First-principles data

With rVV10, we obtain for ClCr2ISe2 [#25] a bulk elastic modulus of 32 GPa.